Simulation summary

r2SCAN+U run on Ca1 F6 Mn2 (P4₂/mnm, No. 136) finished: mean on site force constant (Ca) = 164 N/m, mean on site force constant (Mn) = 159 N/m, mean on site force constant (F) = 89 N/m
DFT (r2SCAN) run on silver metaborate (AgBO₂) (I4̄2d, No. 122) finished: mean on site force constant (Ag) = 94 N/m, mean on site force constant (B) = 350 N/m, mean on site force constant (O) = 301 N/m
DFT (r2SCAN) run on Ge1 O6 Se2 (P2₁/c, No. 14) finished: mean on site force constant (Ge) = 422 N/m, mean on site force constant (Se) = 520 N/m, mean on site force constant (O) = 264 N/m
r2SCAN+U run on Ba1 Co1 O6 Ru1 (P312, No. 149) finished: mean on site force constant (Ba) = 73 N/m, mean on site force constant (Co) = 477 N/m, mean on site force constant (Ru) = 633 N/m, mean on site force constant (O) = 219 N/m
DFT (r2SCAN) run on F2 Fe2 O1 Se2 Sr2 (I4/mmm, No. 139) finished: mean on site force constant (Sr) = 101 N/m, mean on site force constant (Fe) = 93 N/m, mean on site force constant (O) = 121 N/m, mean on site force constant (Se) = 93 N/m, mean on site force constant (F) = 78 N/m
DFT (r2SCAN) run on La3BO3N2 (Pnma) finished: mean on site force constant (La) = 191 N/m, mean on site force constant (B) = 493 N/m, mean on site force constant (O) = 152 N/m, mean on site force constant (N) = 259 N/m
DFT (r2SCAN) run on Ni7PtSi8 (P-1) finished: mean on site force constant (Ni) = 165 N/m, mean on site force constant (Pt) = 241 N/m, mean on site force constant (Si) = 171 N/m
DFT (r2SCAN) run on lithium magnesium phosphate (LiMgPO₄) (Pnma, No. 62) finished: mean on site force constant (Li) = 53 N/m, mean on site force constant (Mg) = 162 N/m, mean on site force constant (P) = 1049 N/m, mean on site force constant (O) = 347 N/m
r2SCAN+rVV10 run on GaTeS3 (P21/c) finished: mean on site force constant (Ga) = 192 N/m, mean on site force constant (Te) = 143 N/m, mean on site force constant (S) = 129 N/m
DFT (r2SCAN) run on magnesium sesquicarbide (Mg₂C₃) (Pnnm, No. 58) finished: mean on site force constant (Mg) = 128 N/m, mean on site force constant (C) = 484 N/m
r2SCAN+U run on Co1 F4 Li1 (P2₁/c, No. 14) finished: mean on site force constant (Li) = 46 N/m, mean on site force constant (Co) = 366 N/m, mean on site force constant (F) = 129 N/m
DFT (r2SCAN) run on potassium trifluoroberyllate (KBeF₃) (P2₁2₁2₁, No. 19) finished: mean on site force constant (K) = 41 N/m, mean on site force constant (Be) = 312 N/m, mean on site force constant (F) = 147 N/m
DFT (r2SCAN) run on lithium sulphide (Li₂S) (Pnma, No. 62) finished: mean on site force constant (Li) = 47 N/m, mean on site force constant (S) = 93 N/m
DFT (r2SCAN) run on B2 C1 Rh2 Y1 (I4/mmm, No. 139) finished: mean on site force constant (Y) = 81 N/m, mean on site force constant (Rh) = 247 N/m, mean on site force constant (B) = 224 N/m, mean on site force constant (C) = 331 N/m
DFT (r2SCAN) run on O3 Ti1 Tl2 (Pnma, No. 62) finished: mean on site force constant (Tl) = 57 N/m, mean on site force constant (Ti) = 449 N/m, mean on site force constant (O) = 174 N/m
r2SCAN+rVV10 run on AcBrClF (R3m) finished: mean on site force constant (Ac) = 156 N/m, mean on site force constant (Br) = 54 N/m, mean on site force constant (Cl) = 60 N/m, mean on site force constant (F) = 86 N/m
DFT (r2SCAN) run on Cu2 Ge1 S2 Se2 Zn1 (Fmm2, No. 42) finished: mean on site force constant (Cu) = 69 N/m, mean on site force constant (Zn) = 92 N/m, mean on site force constant (Ge) = 204 N/m, mean on site force constant (Se) = 146 N/m, mean on site force constant (S) = 150 N/m
DFT (r2SCAN) run on Na2Cd(SeO4)2·2H2O (P21/c) finished: mean on site force constant (Na) = 38 N/m, mean on site force constant (Cd) = 146 N/m, mean on site force constant (H) = 250 N/m, mean on site force constant (Se) = 950 N/m, mean on site force constant (O) = 315 N/m
DFT (r2SCAN) run on CuRuF7 (Imma) finished: mean on site force constant (Cu) = 223 N/m, mean on site force constant (Ru) = 838 N/m, mean on site force constant (F) = 157 N/m
DFT (r2SCAN) run on ordered Mg₂Ge₀.₅Si₀.₅ (P4/mmm, No. 123) finished: mean on site force constant (Mg) = 74 N/m, mean on site force constant (Ge) = 112 N/m, mean on site force constant (Si) = 114 N/m
DFT (r2SCAN) run on Rb7NaSi8 (Pa-3) finished: mean on site force constant (Rb) = 24 N/m, mean on site force constant (Na) = 48 N/m, mean on site force constant (Si) = 123 N/m
DFT (r2SCAN) run on Ru-1212 (Ru-1212) (P4/mbm, No. 127) finished: mean on site force constant (Sr) = 81 N/m, mean on site force constant (Gd) = 175 N/m, mean on site force constant (Cu) = 244 N/m, mean on site force constant (Ru) = 473 N/m, mean on site force constant (O) = 159 N/m
DFT (r2SCAN) run on Ba2 Mg1 O6 Se1 (Fm3̄m, No. 225) finished: mean on site force constant (Ba) = 155 N/m, mean on site force constant (Mg) = 96 N/m, mean on site force constant (Se) = 560 N/m, mean on site force constant (O) = 175 N/m
DFT (r2SCAN) run on Na1 O6 Sr3 Ta1 (R3̄c, No. 167) finished: mean on site force constant (Na) = 78 N/m, mean on site force constant (Sr) = 122 N/m, mean on site force constant (Ta) = 494 N/m, mean on site force constant (O) = 162 N/m